Computed values

Within r²SCAN, AlGaPt (Cmce, #64) is found to have a ρ_calc of 9.62 g/cm³, a decomposition energy (negative if stable) of 41 meV/atom, an energy of cohesion of 4.81 eV/atom and a total density of states (TDOS) at E_F of 0.33 per eV per atom.
Al3Cu5Sc2Li5 (P3m1, #156) was studied in GGA-PBE, where its ρ_calc equals 3.77 g/cm³, its decomposition energy (negative if stable) equals 17 meV/atom, its energy of cohesion equals 3.20 eV/atom and its total density of states (TDOS) at E_F equals 0.34 per eV per atom.